DFT results

We ran DFT (PBEsol) on orthorhombic Cd₅S₄Se in No. 44 and found that its hole mass (harmonic mean over directions) is 0.267 m_e.
When rhombohedral BeBaTe₂ in No. 166 is calculated with revPBE, the volume is 31.5 Å³ per atom.
When MoFeCo2P2 in P-62m is calculated with DFT-LDA (remark: doubtful: it includes the strain energy of another functional's geometry), the energy of formation is -0.68 eV per atom.
We ran DFT (PBEsol) on rhombohedral IrRu in No. 166 and found that its density of states within about 0.2 eV of the Fermi level is 0.912 states/eV per atom, its mean Fermi velocity is 6.470 10⁵ m/s, its Drude plasma energy (mean over directions) is 9.406 eV, its Drude plasma energy (in the basal plane) is 9.912 eV, its Drude plasma energy (along c) is 8.302 eV and its resistivity times mean free path, ρλ (mean over directions) is 4.249 10⁻¹⁶ Ω m².
When trigonal AlCuNi in No. 156 is calculated with EAM (force field) (remark: doubtful: it relaxed to a cell whose proportions differ from the given one's by over 8%; without LO-TO splitting), the top optical phonon is 250 cm⁻¹.
When rhombohedral Al₂PSb in No. 160 (+2% biaxial strain in the (0001) plane, other dimensions held) is calculated with DFT (PBE), the energy relative to the unstrained cell is 8.641 meV/atom and the mean in-plane stress, positive in tension is 2.730 GPa.
When monoclinic Sn₄S₂TeSe in No. 6 is calculated with rVV10, the hole mass (harmonic mean over directions) is 0.634 m_e.
We ran revPBE on L12 trinickel silicide (at 10 GPa) and found that its volume is 10.5 Å³ per atom.